Simulation summary

Within transition-state theory on HSE06-D3(BJ)//r2SCAN+rVV10, tricarbonyl(2,3-dimethylbutadiene)ruthenium adsorbed on amorphous Al$_{2}$O$_{3}$ surface bearing 7.2 OH groups per nm² (surface cell area 1.11 nm², p = 10 Pa) (remark: not checked against measurements; one patch of a glass that a learned potential made; the slab has a lower form) is found to have a log10 of the equilibrium fractional coverage by the intact molecule, ignoring reactions (250 °C) of -5.1.
Within transition-state theory on r2SCAN+rVV10, tetrakis(dimethylamido)zirconium adsorbed on a full inhibitor layer of butanethiol (bound by BuSH → C4H9* + S* + ½ H2; 2.7 per nm²) on pristine W(110) (surface cell area 1.48 nm², p = 10 Pa) (remark: not checked against measurements; with estimated vibrations) is found to have a log10 of the equilibrium fractional coverage by the intact molecule, ignoring reactions (250 °C) of -10.5.
Within transition-state theory on HSE06-D3(BJ)//r2SCAN+rVV10, bis(cyclopentadienyl)cobalt adsorbed on a full inhibitor layer of bis(dimethylamino)dimethylsilane (bound by SiMe2(NMe2)2 + H* → SiC4H12N* + C2H7N; 2.1 per nm²), less one molecule per cell, on amorphous SiO$_{2}$ surface bearing 4.1 OH groups per nm² (surface cell area 1.45 nm², p = 10 Pa) (remark: not checked against measurements; one patch of a glass that a learned potential made; the reference layer relaxed to a lower form; the slab has a lower form; with estimated vibrations) is found to have a log10 of the equilibrium fractional coverage by the intact molecule, ignoring reactions (250 °C) of -5.8.
Tricarbonyl(trimethylenemethane)ruthenium adsorbed on a full inhibitor layer of trimethylamine (bound by NMe3 → C3H8N* + ½ H2; 3.2 per nm²), less one molecule per cell, on bare Ru(0001) (1.57 nm² cell, gas at 10 Pa) was studied in transition-state theory on rev-vdW-DF2//r2SCAN+rVV10 (remark: not checked against measurements; it binds more strongly between the inhibitors; with estimated vibrations), where its log10 of the equilibrium fractional coverage by the intact molecule, ignoring reactions (250 °C) equals -8.1.
MoO2Cl2 adsorbed on a full inhibitor layer of thiophene (bound by thiophene → C4H3S* + ½ H2; 3.9 per nm²) on bare TiN(100) (1.78 nm² cell, gas at 10 Pa) was studied in transition-state theory on optB88-vdW//r2SCAN+rVV10 (remark: not checked against measurements; its electronic state is in doubt; with estimated vibrations), where its log10 of the equilibrium fractional coverage by the intact molecule, ignoring reactions (400 °C) equals -3.5.
Mo(CO)6 adsorbed on a full inhibitor layer of ethanethiol (bound by EtSH → C2H5S* + ½ H2; 5.9 per nm²), less one molecule per cell, on bare Mo(110) (1.54 nm² cell, gas at 10 Pa) was studied in transition-state theory on rev-vdW-DF2//r2SCAN+rVV10 (remark: not checked against measurements; with estimated vibrations), where its log10 of the equilibrium fractional coverage by the intact molecule, ignoring reactions (250 °C) equals -12.6.
Within transition-state theory on HSE06-D3(BJ)//r2SCAN+rVV10, MoO2Cl2 adsorbed on a full inhibitor layer of acetic acid (bound by AcOH + NH2* → C2H3O2* + NH3; 4.3 per nm²) on a-Si$_{3}$N$_{4}$ surface bearing 4.3 NH$_{2}$ groups and 4.3 NH groups per nm² (surface cell area 1.16 nm², p = 10 Pa) (remark: not checked against measurements; one patch of a glass that a learned potential made; the slab has a lower form; with estimated vibrations) is found to have a log10 of the equilibrium fractional coverage by the intact molecule, ignoring reactions (400 °C) of -4.7.